Computed values

Within rev-vdW-DF2, YRh2Zn2 (100) (space group #127) (film thickness 7.2 Å) is found to have a work function Φ of 4.44 eV.

Within PBEsol, MgAuIn (110) (space group #216) (film thickness 9.1 Å) is found to have a work function Φ of 4.15 eV.

Within LDA, titanium aluminide (010) (space group #51) (film thickness 17.4 Å) is found to have a work function Φ of 4.15 eV.

Within PBEsol, CoPtZn2 (110) (space group #225) (film thickness 6.2 Å) is found to have a work function Φ of 4.87 eV.

Within AM05, ZrAuAl2 (010) (space group #63) (film thickness 15.3 Å) is found to have a work function Φ of 3.35 eV.

Hf2NbCN2 (100) (space group #107) (film thickness 9.5 Å) was studied in HSEsol, where its work function Φ equals 3.26 eV.

Sc6PtSe2 (10-10) (space group #189) (film thickness 6.5 Å) was studied in HSE12s, where its work function Φ equals 3.18 eV.

The (110) surface of Ru2AuAl3 (space group P4/mmm) (4.3 Å film) was studied in r²SCAN, where its work function Φ equals 4.72 eV.